Simulation summary

We ran r2SCAN meta-GGA on Cu8Ga2Si (space group C2/m) and found that its CIELAB lightness L* is 83, its CIE a* is 3, its color parameter b* is 5 and its CIELAB chroma C* is 6. When PdSe$_{2}$Cl$_{6}$ (space group No. 15) is calculated with r2SCAN+rVV10, the b-axis hole mass m$_{h}$,b is 5.0 m₀, the hole effective mass along [001] is 5.6 m₀ and the hole effective mass along a* is 22 m₀. When Ca$_{2}$Bi$_{3}$ (space group No. 71) is calculated with r2SCAN+rVV10, the single-crystal elastic constant C11 is 62.8 GPa, the single-crystal elastic constant C12 is 47.5 GPa, the single-crystal elastic constant C13 is 26.3 GPa, the single-crystal elastic constant C22 is 95.9 GPa, the single-crystal elastic constant C23 is 5.4 GPa and the single-crystal elastic constant C33 is 75.1 GPa. When NaRa2NpO6 (space group Fm-3m) is calculated with r2SCAN shifted to the HSE06 gap, the static refractive index n(0) is 1.99, the electronic part of the relative permittivity (ε$_{el}$) is 3.97, the optical constant n at 589 nm is 2.04, the Abbe's number is 25, the lowest photon energy with direct absorption coefficient α$_{dir}$ ≥ 1 μm⁻¹ is 3.75 eV and the calculated offset of the absorption onset above the band gap is 0.65 eV.